DFT results

LaLuAl2O6 (P-3m1), at 5 GPa
functional: HSE06
volume: 12.1 Å³/atom

BaVO2H (P4/mmm), on the lattice of SrVO2H
functional: PBEsol+DMFT
theoretical band gap: 0.00 eV

Mg2Ir3Ga (R-3m)
functional: HSE06
remark: without LO-TO splitting
highest zone-center phonon: 327 cm-1

W6SnPb (Pm-3)
functional: MACE-MPA-0 (machine-learned potential)
formation energy: 0.61 eV/atom

CeZnPb (P63/mmc)
functional: PBEsol
magnetic moment: 0.26 μB/atom

BiSc3O6 (R-3)
functional: rSCAN
formation energy: -3.12 eV/atom

TlCrF6 (R-3), -0.75% biaxial strain in the (0001) plane
functional: HSE06
theoretical band gap: 3.26 eV

CH3F2NOS (P-1), at 1 GPa
functional: r2SCAN+D3(BJ)
electron effective mass: 1.08 m_e

SrCd6ZnAg3 (Amm2), at 6 GPa
functional: r2SCAN+D3(BJ)-ATM
volume: 20.1 Å³/atom

La2RhPt3Sn4 (P-4m2)
functional: LDA
density of states within about 0.2 eV of the Fermi level: 0.649 states/eV per atom

Tl2NbO3F (I4mm)
functional: vdW-DF2
remark: doubtful
electron effective mass: 0.49 m_e

BaTi2AlO6 (Cm), +2% uniaxial strain along [001], other dimensions held
functional: r2SCAN
magnetic moment: 0.10 μB/atom